Calculated properties

formula, case, theory, remark, equilibrium trap charge state with EF at Ev of a-InGaZnO4 [e], stable charge state with the Fermi level at the conduction band minimum of a-InGaZnO4 [e]
V_O with added S near the a-SiO2/a-InGaZnO4 interface, "0.8 Å deep in a-InGaZnO4, measured from interface 1", HISS, one site in one model; shallow levels aren't counted; includes a wider rearrangement of the stack, 4, 0.00